Formula, System, Functional, Remark, E_IS relative to neutral site + NH3(g) [eV], Formation energy of the final state from the neutral site and gas-phase NH3 [eV]
O vacancy in the near-interface region of crystalline monoclinic HfO2(001) on amorphous SiO2, "2.2 Å into the amorphous SiO2 from interface 1, total charge 0, reaction: among the atoms of Si-Si + NH3, a step that breaks Si-Si and N-H and forms Hf-O, Hf-N, Hf-O, Si-O and Si-H", RPBE, one path at one site in one model; not checked against measurements, 0.49, -1.16
regular Si-O bond near the o-Hf0.5Zr0.5O2(100)/a-SiO2 interface, "0.6 Å into the amorphous SiO2 from interface 1, total charge 0, reaction: among the atoms of Si-O + NH3, a step that breaks Hf-O, Hf-O and N-H and forms Hf-O and O-H", HISS, one path at one site in one model; not checked against measurements, -1.47, 1.04